Cd2GeS4(112) surface (space group I-4) | DFT-r2SCAN | surface formation energy 0.5 J/m²
GeSi2Se6 (space group C2/c) | AMSET without the carriers' screening of phonons (r²SCAN's bands fitted to HSE06's, with spin-orbit coupling) | polar optical phonon (POP) fraction of intrinsic hole scattering at 600 K 93 % | AMSET p-type PF_best/PF_worst at 600 K and the optimal doping for the best axis 2.7 | maximum p-type power factor along the best axis at 600 K from AMSET 5.5 μW/(cm K²) | AMSET-predicted p-type electrical conductivity at a carrier density of 10¹⁹ cm⁻³ and T = 600 K 5 S/cm | AMSET carrier mobility at a p-type doping level of 10¹⁹ cm⁻³ and T = 600 K 3 cm²/Vs
Zn3Ta2O8 (space group C2/c) | DFT-r2SCAN | incompressibility 133 GPa
AlTaNi2(110) surface (space group Fm-3m), no spin | DFT-r2SCAN | electron work function 4.5 eV